According to HSE06 on r2SCAN geometries, the recoil ejection of MoO from the surface of monolayer of MoS2, then modified (S replaced by 2 O: 2.9 per nm²) (outward-normal kick to the whole MoO group, 1 Mo-S and 3 Mo-O bonds to the surface, Mo 1.53 Å below the highest atom, 1.40 nm² cell, 0 K) (remark: not checked against measurements) has a frozen-geometry removal energy E_rem of neutral MoO of 9.88 eV.
At the rev-vdW-DF2 level, the band of the O-H stretch of OH bonded to three Mg (2 modes per cell) at the reacting site after the step O-H* + Hf(NMe2)4 → O-Hf(NMe2)3* + HNMe2 on hydroxylated MgO(111) at a bridging-OH coverage of 13.1 per nm² (cell area 0.9 nm²) (remark: such values missed their lab check in r2SCAN+rVV10; the product may have lower forms) shows an intensity-weighted centroid of the harmonic frequencies of 3737 1/cm.
According to r2SCAN on r2SCAN+rVV10 geometries, an I atom (bonded to Cu of the surface) of reacted SiH2I2 (split into H2ISi (on Cu and O) and I (on Cu)) on clean Cu2O(111) surface (surface coverage 0.81 nm⁻²) (remark: another termination may be more stable; the surface is metastable, as it has a lower form; includes a rearrangement of the slab; other products may be lower) has an atoms-in-molecules (AIM) charge on I in the ground state of -0.41 e, a QTAIM charge of I in the presence of the core hole, including the hole's charge of 0.13 e and a gain in QTAIM electron population of the adsorbate due to the core hole (exaggerates the charge transfer) of 0.39.
According to LAK on r2SCAN geometries, an In atom (bonded to 5 O; 3.83 Å from the defect) at an O vacancy (charge +2; the missing O was bonded to 4 Zn; nearest metals Zn at 1.9 Å, Zn at 2.2 Å, Zn at 2.5 Å, Zn at 2.5 Å and Zn at 3.3 Å) in amorphous In-Zn-O with In:Zn = 1:5 (remark: such values missed their lab check, which had only other elements; a learned potential made the glass) has a ¹¹⁵In quadrupole coupling C_Q (eQV_zz/h) of 356 MHz.
At the HSEsol level, an In dopant on an Al site in α-alumina (charge-state-specific ground-state geometry) (remark: not checked against measurements) shows a (+/0) CTL above the VBM of 0.21 eV, a linear pressure coefficient of ε(+1/0) − E_VBM of -6 meV/GPa and a pressure derivative of the (+1/0) level depth below the conduction-band minimum of 56 meV/GPa.
According to G0W0@ωB97X-D3(BJ)//ωB97X-D3(BJ), gaseous CrH (name: chromium monohydride) (remark: not checked against measurements) has a binding energy of occupied level 1, counted from the highest, with levels of like energy grouped of 7.5 eV, a binding energy of occupied level 2, counted from the highest, with levels of like energy grouped of 8.5 eV, a binding energy of occupied level 3, counted from the highest, with levels of like energy grouped of 9.4 eV and a binding energy of occupied level 4, counted from the highest, with levels of like energy grouped of 9.8 eV.
According to ωB97X-D3(BJ), the gas-phase protolysis Sc(acac)3 + HCl → Sc(acac)2Cl + Hacac (Hacac: acetylacetone (enol), acac: acetylacetonate) has a 298 K reaction entropy at 1 bar of 42.8 J/(mol K) and a zero-point vibrational energy contribution to the heat of reaction of 13.4 kJ mol⁻¹.
According to DD-RSH-CAM, a Br dopant on a S site in stibnite antimony trisulfide (4c site, 3-fold coordinated by antimony, average site–Sb distance 2.75 Å) (remark: this method missed its lab check) has a (+/-) CTL above the VBM of 1.47 eV and a (+/-) CTL below the CBM of 0.34 eV.
According to rev-vdW-DF2, the reaction Sc(N(CH3)2)3* → Sc(N(CH3)2)2* + N(CH3)2* on Al/Sc-terminated Al3Sc(111) precovered with 15.3 Al per nm² (surface cell area 2.03 nm²) (remark: this method missed its lab check on clean surfaces' barriers; the surface itself rearranges; only an estimate, as no saddle converged) has an apparent activation energy relative to the gas-phase reactant of -3.56 eV and a change in apparent activation energy relative to the clean surface, both measured from the gas phase of -1.54 eV.
According to rev-vdW-DF2//r2SCAN+rVV10, the ligand transfer O* + MoF6 → O-MoF5* + F*, which hands F to a top In atom (originally bonded to 5 O) on pristine bixbyite In2O3(111) surface (1.78 nm² surface cell) (remark: not checked against measurements; the ligand ends on another atom) has a reaction energy from the separated reactants to the product of -1.67 eV.
At the ωB97M-V/C-PCM//B3LYP-D4 level, the aqueous HF plus H3O⁺ etching step breaking the Si-O bond of SiH(CH3)2-OSiH3 (silylated oxide or low-k film cluster model) (3 extra explicit H2O, [preassociated etchant] = 1 M, direct route, no adduct) (remark: this method missed its lab check; the change with temperature is unreliable) shows a per-bond log10 TST rate (rate in s⁻¹) for 1 M preassociated etchant at T = 80 °C of -1.9.
At the PW6B95-D3(BJ)//ωB97X-D3(BJ) level, the gas-phase ligand exchange Co(EtCp)2 + AlH3 → CoH(EtCp) + AlH2(EtCp) (remark: not checked against measurements) shows a ΔH of reaction at 298 K of 77.1 kJ mol⁻¹.